Ta2V4Ga3N3 (C2/c, #15) was studied in DFT (r2SCAN), where its minimum V–N interatomic distance equals 2.02 Å, its minimum Ta–N interatomic distance equals 2.13 Å and its minimum V–Ga interatomic distance equals 2.68 Å.
Within r²SCAN shifted to the HSE06 gap + spin-orbit coupling, Ba4Bi2O (I4mm, #107) is found to have a refractive index perpendicular to the c axis at 589 nm of 3.39 and a nc(589 nm) of 3.76.
Ba2PbIrO6 (C2/m, #12) was studied in DFT (r2SCAN), where its electron effective mass in a direction tilted 13 degrees from the a axis equals 0.84 m_e, its effective electron mass at 13° to the ab-plane normal equals 1.0 m_e and its electron effective mass along the b axis equals 1.5 m_e.
BaMoO4 (C2/m, #12) was studied in DFT (r2SCAN), where its distance to the convex hull equals 65 meV per atom, its cohesive energy (E_coh) equals 5.87 eV/atom and its D_calc equals 4.39 g/cm^3. As measured, BaMoO4 (scheelite, I41/a) has a density of 4.975 g/cm³.